We ran r2SCAN on orthorhombic LaIrZn$_2$Al (Imm2) and found that its mean La Bader volume is 21.6 Å^3, its mean Ir Bader volume is 28.8 Å^3, its mean Zn Bader volume is 17.6 Å^3 and its mean Al Bader volume is 10.9 Å^3.
When monoclinic RbTl$_5$Br$_6$ (C2/m) is calculated with r²SCAN+rVV10, the bulk modulus B is 21 GPa.
When rhombohedral Sc$_3$AuZn$_8$ (R3m) is calculated with r2SCAN, the unscreened plasma energy of the conduction electrons is 2.98 eV, the smallest principal value of unscreened ħω_p is 2.70 eV, the position of the lowest plasmon resonance is 13.30 eV, the plasmonic figure of merit −ε′/ε″ at 633 nm is 0.39, the percentage of solar radiation absorbed by an opaque slab is 37 % and the VLT (10 nm film) is 27 %.
When cubic Ra$_2$HgSn (Fm$\bar{3}$m) is calculated with HSE06, the theoretical smallest direct gap is 0.80 eV, the theoretical fundamental gap including spin–orbit effects is 0.30 eV and the theoretical minimum direct band gap with spin-orbit coupling is 0.68 eV.
We ran r2SCAN on monoclinic SrAl$_2$H$_8$ (C2/m) and found that its VB1–VB2 splitting is 0.36 eV.
When tetragonal NpCoBeP$_2$ (I$\bar{4}$m2) is calculated with r2SCAN, the plasma energy is 3.26 eV, the v$_F$,rms is 3.42 ×10⁵ m/s, the product of electrical resistivity ρ and carrier mean free path λ is 17.5 ×10⁻¹⁶ Ω m², the lowest plasma frequency ω$_p$ is 3.18 eV, the maximum plasma frequency is 3.41 eV and the resistivity–mean free path product along the best axis is 17.4 ×10⁻¹⁶ Ω m².
We ran r²SCAN+rVV10 on monoclinic K$_3$NaTh$_2$Te$_6$ (C2/m) and found that its minimum Th–Te interatomic distance is 2.97 Å, its minimum Na–Te interatomic distance is 3.25 Å and its minimum K–Te interatomic distance is 3.44 Å.
When orthorhombic CaAgAl$_4$ (Cmcm) is calculated with r2SCAN, the mean atoms-in-molecules (AIM) charge on Ca is 1.31 e, the mean atoms-in-molecules (AIM) charge on Ag is -2.50 e and the mean atoms-in-molecules (AIM) charge on Al is 0.30 e.
We ran r2SCAN on monoclinic Ca$_2$Sc$_3$Sn$_4$ (P2$_1$/c) and found that its mean Ca Bader volume is 15.3 Å^3, its mean Sc Bader volume is 13.5 Å^3 and its mean Sn Bader volume is 40.9 Å^3.
We ran r2SCAN on alpha-strontium orthophosphate and found that its electric field gradient V$_{zz}$ at P is -0.87 ×10²¹ V/m² and its (V$_{xx}$ − V$_{yy}$)/V$_{zz}$ at the P site is 0.00.
We ran r²SCAN+U on trigonal KCdPuCl$_6$ (P$\bar{3}$1c) and found that its Pu atomic magnetic moment μ(Pu) is 4.72 Bohr magnetons.
We ran r2SCAN on LiMgPtSb (F-43m) and found that its mean atomic volume is 17.0 A^3/atom.
We ran HSE06 on orthorhombic Rb$_3$VS$_4$ (Pnma) and found that its theoretical smallest direct gap is 2.73 eV and its theoretical fundamental gap including spin–orbit effects is 2.73 eV.
When triclinic Ti$_3$IBr$_7$ (P1) is calculated with r²SCAN+U+rVV10 shifted to the HSE06 gap, the theoretical E$_{onset}$ − E$_g$ is 0.00 eV, the direct absorption edge (α = 10 μm⁻¹) is 1.53 eV, the α$_{dir}$(589 nm) is 0.00 per μm and the photovoltaic efficiency limit of a 0.5 μm film from direct optical transitions is 21.4 %.
When rhombohedral Ni$_3$Pd$_3$Se$_8$ (R$\bar{3}$m) is calculated with r2SCAN, the μ_0M_s is 0.019 T and the spin polarization at the Fermi level is 23 %.
We ran r2SCAN on tetragonal Ca$_2$Ag$_4$ZnGa$_3$ (P$\bar{4}$m2) and found that its silver 4d occupation number per atom is 9.8, its normalized first moment of the occupied Ag 4d projected density of states about E$_F$ is -5.32 eV, its zinc 3d occupation number per atom is 10, its normalized first moment of the occupied Zn 3d projected density of states about E$_F$ is -7.52 eV, its gallium 4s occupation number per atom is 1.5 and its normalized first moment of the occupied Ga 4s projected density of states about E$_F$ is -6.35 eV.